First-principles data

PtNiGe2 [Pmn21]; r2SCAN meta-GGA; calculated bandgap energy 0.0 eV
In2S3, 2D sheet; PBE+D3(BJ); calculated bandgap energy 1.1 eV
In2AlPSb2 [I-4m2]; GGA-PBEsol; volume per atom 29 Å^3/atom
IrCo2Pt [C2/m]; DFT-LDA; density of states within about 0.4 eV of the Fermi energy 1.387 states/eV per atom; spin polarization near E_F -20.09 %; maximum local spin moment 1.581 μB
GaAlBiSb [P3m1], 4 + 4 superlattice; PET-OMat-S (machine-learned potential); formation energy from the elements 0.0 eV/atom
1T-TiS2; rev-vdW-DF2; calculated bandgap energy 0.0 eV; vs expt.: band gap 0.17 eV (1T)
Mg2Zn2S3Se [Cm], superlattice period 2 + 2; r2SCAN meta-GGA; electron effective mass m* 0.22 m_0
MgCdHg4Se6 [C2], superlattice period 2 + 2; GGA-PBEsol; calculated bandgap energy 0.6 eV
TaS2, 2D sheet; DFT-LDA; density of states within about 0.2 eV of the Fermi energy 0.542 states/eV per atom
CdF2, 2D sheet, two stacked monolayers, same orientation, fluorine above deeper-lying fluorine; PBE+D3(BJ); EA 5.3 eV
β-SrSi2; r2SCAN+rVV10; density of states within about 0.4 eV of the Fermi energy 0.281 states/eV per atom
PdPtGe2 [P21/c], superlattice period 2 + 2; GGA-PBE; formation energy from the elements -0.5 eV/atom
ZrNbCN [P4mm], superlattice period 4 + 4; DFT-LDA; density of states within about 0.4 eV of the Fermi energy 0.354 states/eV per atom
WSeTe, 2D sheet; rev-vdW-DF2 (remark: doubtful); ionization energy 4.8 eV
Mg2SeS [P4/nmm], superlattice period 4 + 4; PBE0@PBE; calculated bandgap energy 3.7 eV
Al4P3As [Amm2]; AM05; directional harmonic mean hole mass ⟨1/m_h*⟩⁻¹ 0.302 m_0